Simulation summary

- T-phase (P42/nmc) Hf0.5Zr0.5O2 (110) film with 6 layers of metal ions and vacuum on both sides, Miller indices referred to a 3.6 × 3.6 × 5.2 Å cell, alternating Hf and Zr planes, 2 O each replaced by 2 F per surface per 26 Å² cell: one-shot HSE06 on r2SCAN+rVV10 orbitals and geometries (remark: this method missed its lab check; it may have no barrier to the lower form; only metastable; the k-mesh can miss a band edge) ionisation energy (from the bulk band edge, mean of both faces) 9.03 eV
- vacuum-separated ZrO2 (-101) slab containing 8 cation layers and constructed from the monoclinic structure (space group P21/c), H2O uptake: 5 per 35 Å² per face: r2SCAN+rVV10 (remark: the same calculation in HSE06 missed its lab check; some molecules are loosely bound and turn easily; sensitive to the arrangement of H; the k-mesh can miss a band edge) ionisation energy (from the bulk band edge, mean of both faces) 6.24 eV
- T-phase (P42/nmc) HfO2 (110) film with 6 layers of metal ions and vacuum on both sides, Miller indices referred to a 3.6 × 3.6 × 5.2 Å cell, 1 H2O adsorbed per 26 Å² surface cell on each side: HSE06 on r2SCAN+rVV10 geometries (remark: this method missed its lab check; it may have no barrier to the lower form; sensitive to the arrangement of H; only metastable; the k-mesh can miss a band edge) ionisation energy (from the bulk band edge, face with the higher vacuum level) 8.07 eV, ionisation energy (from the bulk band edge, face with the lower vacuum level) 8.04 eV